When Mn at an interstitial site in rhombohedral MoS2 is calculated with DD-RSH-CAM, the distance from the Mn atom to its nearest neighbour, S (charge +2) is 2.45 Å, the distance from the Mn atom to its nearest neighbour, S (charge +1) is 2.45 Å and the distance from the Mn atom to its nearest neighbour, S (charge 0) is 2.43 Å.
We ran HSE06 on Mn at an interstitial site in Ge4Se3S (P-1, No. 2) (chemically ordered alloy) and found that its distance from the Mn atom to its nearest neighbour, S (charge +2) is 2.38 Å, its distance from the Mn atom to its nearest neighbour, S (charge +1) is 2.32 Å and its distance from the Mn atom to its nearest neighbour, S (charge 0) is 2.27 Å.